Simulation summary

* amorphous Ga-Zn mixed oxide with a molar Ga-to-Zn ratio of 2:1, O atom (bonded to 1 Ga and 2 Zn; 3.18 Å from the defect) at an O vacancy holding one H (charge +1; as H on metal; the missing O was bonded to 2 Ga and 1 Zn; nearest metals Ga at 1.8 Å, Zn at 2.1 Å, Ga at 2.7 Å, Ga at 3.6 Å and Ga at 3.6 Å): r²SCAN (remark: such values missed their lab check; a learned potential made the glass) ¹⁷O NMR quadrupolar coupling parameter C_Q 5.88 MHz, electric field gradient asymmetry parameter 0.38
* the reaction SiH3N(CH3)2* → SiH2N(CH3)2* + H* on Si-terminated tetragonal MoSi2(112) precovered with 8.1 Cl per nm², 1.24 nm² cell: r²SCAN+rVV10//rev-vdW-DF2 (remark: the same calculation in rev-vdW-DF2 missed its lab check on clean surfaces' barriers; the layer has a lower arrangement that the search missed; the saddle has no imaginary mode on a rigid slab; the surface itself rearranges; may include a further rebuilding of the surface) apparent activation energy relative to the gas-phase reactant 1.12 eV
* Si(CH2Cl)(CH3)2-OSiH3 (cluster model of a silylated oxide or low-k film) undergoing Si-O bond cleavage by HF in water, 3 additional explicit water molecules, 1 M etchant, associative mechanism: LC-ωPBE-D3(BJ)/SMD//B3LYP-D4 (remark: this method missed its lab check; in ωB97M-V/SMD it lies below a neighboring minimum, so is no barrier from that side) relative Gibbs free energy of TS1 (Si-F bond forming and 2 H transfers, 25 °C, separated reactants set to zero) 103.1 kJ/mol, Gibbs energy change from the separated reactants to transition state 2 (Si–O bond scission accompanied by 2 hydrogen transfers) at 25 °C 98.7 kJ/mol
* TaN in P-62m, Sc migration by the vacancy mechanism, on Ta's site, paired with a vacancy of Ta, rich limits set by the pure elements or spontaneous vacancies, ignoring other compounds: optB86b-vdW on r²SCAN geometries (remark: the same calculation in r2SCAN missed its lab check; may not be converged with the cell's size; diffusion in real samples may be far faster) Q with thermal equilibrium vacancies (Ta-rich limit) 7.00 eV, Q with thermal equilibrium vacancies (N-rich limit) 4.31 eV